Computed values

La/Ta co-substituted Pca2₁ ZrO2 (La on 12.5% of cation sites, Ta on 12.5% of cation sites) (cell and ions relaxed to zero stress, single Zr24La4Ta4O64 SQS cell) was studied in r²SCAN+rVV10 (remark: the polar phase is strongly distorted), where its effective CN of O equals 3.0 and its average length of bonds to O equals 2.125 angstrom. Within r²SCAN+rVV10, tetragonal (P42/nmc) Hf0.5Zr0.5O2 with Ge on 3.12% of the cation sites and uncompensated vacancies on 1.56% of the O sites (stress-free, one quasi-random Zr16Hf15GeO63 cell) (remark: the tetragonal cell is distorted, and is tetragonal only on average; the atoms moved further after the cell was relaxed, which leaves some stress) is found to have an effective CN of O of 3.3 and an average length of bonds to O of 2.132 angstrom. Within r²SCAN+rVV10, calcium-doped Hf0.5Zr0.5O2 in the polar Pca2_1 phase, Ca on 3.12% of cation sites with compensating V_O on 1.56% of O sites ((001) film, +1% biaxial strain, one Zr16Hf15CaO63 SQS) is found to have an effective CN of O of 3.4 and an average length of bonds to O of 2.144 angstrom. t-phase Hf0.5Zr0.5O2 (space group P42/nmc) with 3.12 cation% Si (cell and ions relaxed to zero stress, single Zr16Hf15SiO64 SQS cell) was studied in r²SCAN+rVV10, where its effective CN of O equals 3.2 and its average length of bonds to O equals 2.111 angstrom. magnesium-doped Hf0.5Zr0.5O2 in the polar Pca2_1 phase, Mg on 3.12% of cation sites with compensating V_O on 1.56% of O sites ((001) film, +3% biaxial strain, one Zr16Hf15MgO63 SQS) was studied in r²SCAN+rVV10, where its effective CN of O equals 3.2 and its average length of bonds to O equals 2.146 angstrom. Within r²SCAN+rVV10, tetragonal (P42/nmc) Hf0.5Zr0.5O2 with Sr on 3.12% of the cation sites and compensating vacancies on 1.56% of the O sites (clamped to the polar phase's (111) plane at -2% biaxial strain, in its own lowest orientation, one quasi-random Zr16Hf15SrO63 cell) (remark: the tetragonal cell is distorted, and is tetragonal only on average) is found to have an effective CN of O of 3.4 and an average length of bonds to O of 2.138 angstrom. t-phase Hf0.5Zr0.5O2 (space group P42/nmc) with 3.12 cation% Te (cell and ions relaxed to zero stress, single Zr16Hf15TeO64 SQS cell) was studied in r²SCAN+rVV10, where its effective CN of O equals 3.3 and its average length of bonds to O equals 2.142 angstrom. polar orthorhombic Hf0.5Zr0.5O2 (space group 29) with a cation-site Ti fraction of 6.25% ((111) film, +3% biaxial strain, one Hf15Zr15Ti2O64 SQS) was studied in r²SCAN+rVV10, where its effective CN of O equals 3.2 and its average length of bonds to O equals 2.124 angstrom. Within r²SCAN+rVV10, nonpolar orthorhombic Pbcn HfO2 co-doped with 6.25 cat.% Y and 3.12 cat.% Ti and charge-compensated by vacancies on 1.56% of the oxygen sites (cell and ions relaxed to zero stress, single Hf29Y2TiO63 SQS cell) is found to have an effective CN of O of 2.9 and an average length of bonds to O of 2.077 angstrom. Within r²SCAN+rVV10, m-phase ZrO2 (P21/c) containing gadolinium at 12.5% and tantalum at 12.5% of all cations (cell and ions relaxed to zero stress, single Zr24Gd4Ta4O64 SQS cell) is found to have an effective CN of O of 3.3 and an average length of bonds to O of 2.139 angstrom. tetragonal (P42/nmc) ZrO2 with Lu on 3.12% of the cation sites and Nb on 3.12% of the cation sites (stress-free, one quasi-random Zr30LuNbO64 cell) was studied in r²SCAN+rVV10, where its effective CN of O equals 3.3 and its average length of bonds to O equals 2.149 angstrom. monoclinic (P21/c) Hf0.5Zr0.5O2 with V on 12.5% of cation sites and N on 6.25% of anion sites (cell and ions relaxed to zero stress, single Hf14Zr14V4O60N4 SQS cell) was studied in r²SCAN+rVV10, where its effective CN of O equals 3.2, its average length of bonds to O equals 2.101 angstrom, its effective CN of N equals 1.0 and its average length of bonds to N equals 1.657 angstrom.